DFT results

At the transition-state theory on rev-vdW-DF2//r2SCAN+rVV10 level, the reaction N-H* + HfCp(NMe2)3 → N-Hf(C5H5)(NMe2)2* + HNMe2 (HfCp(NMe2)3 = (cyclopentadienyl)tris(dimethylamido)hafnium) at a full inhibitor layer of CF3COOH (bound by CF3COOH + NH2* → C2O2F3* + NH3; 3.4 per nm²), less one molecule per cell, on amorphous Si₃N₄ with surface densities of 4.3 NH₂ and 4.3 NH per nm² (1.16 nm² periodic slab, gas held at 10 Pa) (remark: not checked against measurements; an unconfirmed saddle; its edge-sharing tetrahedra may be unusually reactive; one patch of a glass that a learned potential made; the slab has a lower form; with estimated vibrations) shows an Arrhenius activation energy of the reaction from the adsorbed state at 250 °C of 1.71 eV, a log10 of the first-order rate constant for reaction of the adsorbed species, in s⁻¹, at 250 °C of -7.7, a log10(k_rev/s⁻¹) at 250 °C of 11.3 and a log10 of the reaction probability per impingement at T = 250 °C of -19.3. According to transition-state theory on optB88-vdW//r2SCAN+rVV10, the reaction MoOCl4 → MoOCl3* + Cl* at a full inhibitor layer of aniline (bound by aniline → C6H6N* + ½ H2; 4.5 per nm²), less one molecule per cell, on bare TiN(100) surface (1.78 nm² periodic slab, gas held at 10 Pa) (remark: not checked against measurements; with estimated vibrations) has an Arrhenius activation energy of the reaction from the adsorbed state at 400 °C of 0.72 eV, a log10 of the first-order rate constant for reaction of the adsorbed species, in s⁻¹, at 400 °C of 7.8, a log10(k_rev/s⁻¹) at 400 °C of 11.5 and a log10 of forward reaction events per site per second at 400 °C, disregarding the reverse reaction of 4.1. According to transition-state theory on ωB97M-V//r2SCAN+rVV10, the reaction O-H* + Ru(EtCp)2 → O-Ru(EtCp)* + EtCpH (Ru(EtCp)2 = bis(ethylcyclopentadienyl)ruthenium) at a full inhibitor layer of butanoic acid (bound by nPrCOOH + OH* → C4H7O2* + H2O; 0.7 per nm²) on methylated amorphous SiO2 (a model of SiOCH), with 2.8 Si-CH3 and 1.4 OH per nm² (1.45 nm² cell, gas at 10 Pa) (remark: not checked against measurements; one patch of a glass that a learned potential made; the slab may have a lower form; with estimated vibrations) has an Arrhenius activation energy of the reaction from the adsorbed state at 250 °C of 2.64 eV, a log10 of the first-order rate constant for reaction of the adsorbed species, in s⁻¹, at 250 °C of -12.2, a log10(k_rev/s⁻¹) at 250 °C of 7.1, an E_a,des of the gaseous product at 250 °C (Arrhenius) of 1.26 eV, a log10 of the desorption rate constant of the gaseous product in s⁻¹ at 250 °C of 7.1 and a log10 of the reaction probability per impingement at T = 250 °C of -24.3. At the transition-state theory on HSE06-D3(BJ)//r2SCAN+rVV10 level, the reaction Ru(PhEt)(Et-chd) → Ru(PhEt)* + Et-chd (Ru(PhEt)(Et-chd) = (1-ethyl-1,4-cyclohexadiene)(ethylbenzene)ruthenium) on a-Al₂O₃ slab with 7.2 surface OH per nm² (1.11 nm² periodic slab, gas held at 10 Pa) (remark: r2SCAN+rVV10 missed its lab check on sticking probabilities; a lower path may exist; an upper limit; from a constrained structure, not a true saddle; one patch of a glass that a learned potential made; the slab has a lower form; with estimated vibrations) shows an Arrhenius activation energy of the reaction from the adsorbed state at 250 °C of 2.56 eV, a log10 of the first-order rate constant for reaction of the adsorbed species, in s⁻¹, at 250 °C of -12.4 and a log10 of the reaction probability per impingement at T = 250 °C of -19.2. According to transition-state theory on rev-vdW-DF2//r2SCAN+rVV10, the reaction Hf(NMe2)4 → C8H23HfN4* + H* (by C-H scission; Hf(NMe2)4 = tetrakis(dimethylamido)hafnium) at a full inhibitor layer of 1,2-ethanedithiol (bound by ethanedithiol → C2H4* + 2 S* + H2; 2.0 per nm²) on bare W(110) (1.48 nm² cell, gas at 10 Pa) (remark: not checked against measurements; the inhibitors move aside, over an unknown barrier; with estimated vibrations) has an Arrhenius activation energy of the reaction from the adsorbed state at 250 °C of 0.36 eV, a log10 of the first-order rate constant for reaction of the adsorbed species, in s⁻¹, at 250 °C of 9.6, a log10(k_rev/s⁻¹) at 250 °C of 7.7 and a log10 of the reaction probability per impingement at T = 250 °C of -5.1. According to transition-state theory on rev-vdW-DF2//r2SCAN+rVV10, the reaction MoO2(acac)2 → C10H13MoO6* + H* (by C-H scission; MoO2(acac)2 = bis(acetylacetonato)dioxomolybdenum) at a full inhibitor layer of acetylacetone (enol) (bound by Hacac → C5H7O2* + ½ H2; 3.3 per nm²), less one molecule per cell, on pristine Mo(110) (1.54 nm² periodic slab, gas held at 10 Pa) (remark: not checked against measurements; the inhibitors move aside, over an unknown barrier; with estimated vibrations) has an Arrhenius activation energy of the reaction from the adsorbed state at 250 °C of 0.65 eV, a log10 of the first-order rate constant for reaction of the adsorbed species, in s⁻¹, at 250 °C of 6.8, a log10(k_rev/s⁻¹) at 250 °C of 6.7 and a log10 of the reaction probability per impingement at T = 250 °C of 0.0. At the transition-state theory on optB88-vdW//r2SCAN+rVV10 level, the reaction Ru(dmbd)(CO)3 → Ru(dmbd)(CO)2* + CO (Ru(dmbd)(CO)3 = tricarbonyl(2,3-dimethylbutadiene)ruthenium) on Si(100)-2×1:Cl, with a single Cl on every dimer atom (1.18 nm² periodic slab, gas held at 10 Pa) (remark: r2SCAN+rVV10 missed its lab check on sticking probabilities; the saddle may be that of another motion) shows an Arrhenius activation energy of the reaction from the adsorbed state at 250 °C of 1.70 eV, a log10 of the first-order rate constant for reaction of the adsorbed species, in s⁻¹, at 250 °C of -2.4, a log10(k_rev/s⁻¹) at 250 °C of 9.5 and a log10 of the reaction probability per impingement at T = 250 °C of -14.5. At the transition-state theory on rev-vdW-DF2//r2SCAN+rVV10 level, the reaction butanal → C4H7O* + H* (by C-H scission) on pristine Ru(0001) (1.01 nm² periodic slab, gas held at 10 Pa) (remark: this method missed its lab check on sticking probabilities) shows an Arrhenius activation energy of the reaction from the adsorbed state at 250 °C of 0.04 eV, a log10 of the first-order rate constant for reaction of the adsorbed species, in s⁻¹, at 250 °C of 12.6, a log10(k_rev/s⁻¹) at 250 °C of 6.9 and a log10 of the reaction probability per impingement at T = 250 °C of 0.0. According to transition-state theory on optB88-vdW//r2SCAN+rVV10, the reaction ethanedithiol → C2H5S2* + H* (by S-H scission; ethanedithiol = 1,2-ethanedithiol) on pristine Cu(111) (0.88 nm² periodic slab, gas held at 10 Pa) (remark: r2SCAN+rVV10 missed its lab check on sticking probabilities) has an Arrhenius activation energy of the reaction from the adsorbed state at 250 °C of 0.30 eV, a log10 of the first-order rate constant for reaction of the adsorbed species, in s⁻¹, at 250 °C of 10.0, a log10(k_rev/s⁻¹) at 250 °C of 3.9 and a log10 of the reaction probability per impingement at T = 250 °C of 0.0. At the transition-state theory on rev-vdW-DF2//r2SCAN+rVV10 level, the reaction O-[C6H11]* + HfCl4 → O-HfCl3* + [C6H11]Cl at a full inhibitor layer of 3-hexyne (bound by hexyne + H* → C6H11*; 2.7 per nm²) on amorphous MoO3 with 4.1 OH per nm² (a model of molybdenum's native oxide) (1.46 nm² cell, gas at 10 Pa) (remark: not checked against measurements; from a constrained structure, not a true saddle; its electronic state is in doubt; one patch of a glass that a learned potential made; other bonds change too; with estimated vibrations) shows an Arrhenius activation energy of the reaction from the adsorbed state at 250 °C of 0.85 eV, a log10 of the first-order rate constant for reaction of the adsorbed species, in s⁻¹, at 250 °C of 5.4, a log10(k_rev/s⁻¹) at 250 °C of 9.1 and a log10 of the reaction probability per impingement at T = 250 °C of -4.8. According to transition-state theory on HSE06-D3(BJ)//r2SCAN+rVV10, the reaction O-H* + HfCl4 → O-HfCl3* + HCl at a full inhibitor layer of (dimethylamino)trimethylsilane (bound by SiMe3(NMe2) + H* → SiC3H9* + C2H7N; 3.0 per nm²), less one molecule per cell, on hydroxylated monoclinic ZrO2(-111), with 4.5 bridging OH per nm² (1.33 nm² cell, gas at 10 Pa) (remark: not checked against measurements; with estimated vibrations) has an Arrhenius activation energy of the reaction from the adsorbed state at 250 °C of 0.79 eV, a log10 of the first-order rate constant for reaction of the adsorbed species, in s⁻¹, at 250 °C of 5.5, a log10(k_rev/s⁻¹) at 250 °C of 7.4, an E_a,des of the gaseous product at 250 °C (Arrhenius) of 0.27 eV, a log10 of the desorption rate constant of the gaseous product in s⁻¹ at 250 °C of 12.6 and a log10 of the reaction probability per impingement at T = 250 °C of 0.0. According to transition-state theory on rev-vdW-DF2//r2SCAN+rVV10, the reaction O-H* + SiMe2(NMe2)2 → O-SiMe2(NMe2)* + HNMe2 (SiMe2(NMe2)2 = bis(dimethylamino)dimethylsilane) on amorphous Ta2O5 with 4.7 OH per nm² (1.27 nm² cell, gas at 10 Pa) (remark: this method missed its lab check on sticking probabilities; a lower path may exist; one patch of a glass that a learned potential made; the saddle may be that of another motion; the slab has a lower form; with estimated vibrations) has an Arrhenius activation energy of the reaction from the adsorbed state at 250 °C of 0.44 eV, a log10 of the first-order rate constant for reaction of the adsorbed species, in s⁻¹, at 250 °C of 10.2, a log10(k_rev/s⁻¹) at 250 °C of 4.2 and a log10 of the reaction probability per impingement at T = 250 °C of 0.0. At the transition-state theory on r2SCAN+rVV10 level, the reaction O-H* + Ru(tmm)(CO)3 → O-Ru(CO)3(tmm·H)* (Ru(tmm)(CO)3 = tricarbonyl(trimethylenemethane)ruthenium) at a full inhibitor layer of acetic acid (bound by AcOH + OH* → C2H3O2* + H2O; 4.1 per nm²), less one molecule per cell, on a-TiO₂ slab with 4.1 surface OH per nm² (1.46 nm² periodic slab, gas held at 10 Pa) (remark: not checked against measurements; one patch of a glass that a learned potential made; with estimated vibrations) shows an Arrhenius activation energy of the reaction from the adsorbed state at 250 °C of 1.01 eV, a log10 of the attempt frequency for reaction from the adsorbed state in s⁻¹ at 250 °C of 12.4, a log10 of the first-order rate constant for reaction of the adsorbed species, in s⁻¹, at 250 °C of 2.7, a log10(k_rev/s⁻¹) at 250 °C of 1.0 and a log10 of forward reaction events per site per second at 250 °C, disregarding the reverse reaction of -4.2. At the transition-state theory on r2SCAN+rVV10 level, the reaction N-H* + PCl3 → N-PCl2* + HCl on a-Si₂N₂O (NH₂: 1.7 nm⁻², OH: 3.4 nm⁻², NH: 3.4 nm⁻²) (1.18 nm² periodic slab, gas held at 10 Pa) (remark: this method missed its lab check on sticking probabilities; its edge-sharing tetrahedra may be unusually reactive; one patch of a glass that a learned potential made; the saddle covers only part of the step; the slab has a lower form) shows an Arrhenius activation energy of the reaction from the adsorbed state at 250 °C of 0.93 eV, a log10 of the attempt frequency for reaction from the adsorbed state in s⁻¹ at 250 °C of 11.1, a log10 of the first-order rate constant for reaction of the adsorbed species, in s⁻¹, at 250 °C of 2.1 and a log10 of the reaction probability per impingement at T = 250 °C of -9.9. At the transition-state theory on optB88-vdW//r2SCAN+rVV10 level, the reaction RuCpEt(CO)2 → C9H9O2Ru* + H* (by C-H scission; RuCpEt(CO)2 = dicarbonyl(cyclopentadienyl)(ethyl)ruthenium) on clean C54-TiSi₂(001) (1.57 nm² periodic slab, gas held at 10 Pa) (remark: r2SCAN+rVV10 missed its lab check on sticking probabilities; includes a rearrangement of the surface; the adsorbed molecule has a nearly broken bond; the slab has a lower form; with estimated vibrations) shows an Arrhenius activation energy of the reaction from the adsorbed state at 250 °C of 0.69 eV and a log10 of the first-order rate constant for reaction of the adsorbed species, in s⁻¹, at 250 °C of 6.1. At the transition-state theory on ωB97M-V//r2SCAN+rVV10 level, the reaction O-H* + MoO2Cl2 → O-MoO2Cl* + HCl at a full inhibitor layer of ethanol (bound by EtOH + OH* → C2H5O* + H2O; 3.4 per nm²), less one molecule per cell, on a-WO₃ with 4.1 OH/nm² (W native oxide model) (1.46 nm² periodic slab, gas held at 10 Pa) (remark: not checked against measurements; from a constrained structure, not a true saddle; one patch of a glass that a learned potential made; with estimated vibrations) shows an Arrhenius activation energy of the reaction from the adsorbed state at 400 °C of 1.01 eV, a log10 of the first-order rate constant for reaction of the adsorbed species, in s⁻¹, at 400 °C of 5.7, a log10(k_rev/s⁻¹) at 400 °C of 8.2 and a log10 of the reaction probability per impingement at T = 400 °C of -6.5. According to transition-state theory on r2SCAN+rVV10, the reaction O-H* + RuO4 → O-RuO3(OH)* on disordered RuO₂ adlayer on Ru(0001) with surface OH coverage of 3.8 per nm² (model of native RuOx on Ru) (1.57 nm² periodic slab, gas held at 10 Pa) (remark: this method missed its lab check on sticking probabilities; a structure isn't fully relaxed; includes a rearrangement of the surface; its electronic state is in doubt; one patch of a glass that a learned potential made) has an Arrhenius activation energy of the reaction from the adsorbed state at 250 °C of 0.61 eV, a log10 of the attempt frequency for reaction from the adsorbed state in s⁻¹ at 250 °C of 13.1, a log10 of the first-order rate constant for reaction of the adsorbed species, in s⁻¹, at 250 °C of 7.2 and a log10 of forward reaction events per site per second at 250 °C, disregarding the reverse reaction of 4.3. At the transition-state theory on optB88-vdW//r2SCAN+rVV10 level, the reaction O-H* + Hf(MeCp)2Me2 → O-Hf(MeCp)2Me* + CH4 (Hf(MeCp)2Me2 = dimethylbis(methylcyclopentadienyl)hafnium) at a full inhibitor layer of (dimethylamino)trimethylsilane (bound by SiMe3(NMe2) + H* → SiC3H9* + C2H7N; 2.5 per nm²) on amorphous HfO2 with 6.7 OH per nm² (1.19 nm² cell, gas at 10 Pa) (remark: not checked against measurements; a surface atom is drawn up, over an unknown barrier; an unconfirmed saddle; one patch of a glass that a learned potential made; with estimated vibrations) shows an Arrhenius activation energy of the reaction from the adsorbed state at 250 °C of 2.18 eV, a log10 of the first-order rate constant for reaction of the adsorbed species, in s⁻¹, at 250 °C of -9.7, a log10(k_rev/s⁻¹) at 250 °C of -16.2 and a log10 of the reaction probability per impingement at T = 250 °C of -19.4. At the transition-state theory on r2SCAN+rVV10 level, the reaction SiH2Cl2 → SiH2Cl* + Cl* on bare Si0.5Ge0.5(100), with buckled dimers (p(2×2)) (1.22 nm² cell, gas at 10 Pa) (remark: this method missed its lab check on sticking probabilities; a lower path may exist; a lower, reacted state exists; one random arrangement of the alloy) shows an Arrhenius activation energy of the reaction from the adsorbed state at 250 °C of 0.16 eV, a log10 of the attempt frequency for reaction from the adsorbed state in s⁻¹ at 250 °C of 11.6, a log10 of the first-order rate constant for reaction of the adsorbed species, in s⁻¹, at 250 °C of 10.1, a log10(k_rev/s⁻¹) at 250 °C of -3.0 and a log10 of forward reaction events per site per second at 250 °C, disregarding the reverse reaction of 2.1. At the transition-state theory on HSE06-D3(BJ)//r2SCAN+rVV10 level, the reaction O-H* + MoCl5 → O-MoCl4* + HCl at a full inhibitor layer of bis(dimethylamino)dimethylsilane (bound by SiMe2(NMe2)2 + H* → SiC4H12N* + C2H7N; 1.4 per nm²), less one molecule per cell, on Cu native-oxide surrogate, Cu₂O(100) with 5.6 bridging OH per square nanometer (1.43 nm² periodic slab, gas held at 10 Pa) (remark: not checked against measurements; its electronic state is in doubt; with estimated vibrations) shows an Arrhenius activation energy of the reaction from the adsorbed state at 400 °C of 0.59 eV, a log10 of the first-order rate constant for reaction of the adsorbed species, in s⁻¹, at 400 °C of 8.8, a log10(k_rev/s⁻¹) at 400 °C of 9.7 and a log10 of the reaction probability per impingement at T = 400 °C of 0.0.